Computed values

Crystal, System, Functional, Remark, Potential energy (relative to the slab at rest and the projectile far away) [eV]
bare W(110), "one impact of a neutral 35 eV Ar atom, incident along the normal, aimed at a point 0.1 Å from the highest W atom, on a line that passes 0.10 Å from W at the top and 1.48 Å from W 2.1 Å below the top, slab at 0 K, at the moment of the greatest force on the projectile", r2SCAN+rVV10 on r2SCAN geometries, "not checked against measurements; one trajectory, not a mean", 29.25